DFT results

formula & system & theory & remark & ¹H A-tensor principal component of least magnitude [MHz] & median-magnitude eigenvalue of A(¹H) [MHz] & ¹H A-tensor principal component of greatest magnitude [MHz] \\
\hline
β-Si$_{3}$N$_{4}$ & $\mathrm{H_{i}}$, charge 0, spin 1/2, about C3h symmetry, nucleus: H with 3 N at 2.43 to 2.44 Å and 3 Si at 2.68 to 2.69 Å, part of the defect and with the most spin & DFT-HSE06 & this charge is never the stable one & 1374 & 1374 & 1378 \\